First-principles data

compound, space group, system, method, remark, A(⁹¹Zr) principal value (smallest in magnitude) [MHz], A(⁹¹Zr) principal value (middle in magnitude) [MHz], ⁹¹Zr principal hyperfine coupling constant of largest magnitude [MHz]
monoclinic ZrO₂, "P2₁/c, #14", "Si replacing Zr adjacent to Ga replacing Zr, charge 0, spin 1/2, about C1 symmetry, nucleus: Zr with 7 O at 2.06 to 2.22 Å, 2.22 Å from the atom with the most spin", HSE06, "a lower, rearranged state exists; the isotropic part is numerically unsure by about 3 MHz; the isotropic part lacks core polarization", 10.3, 10.9, 12.8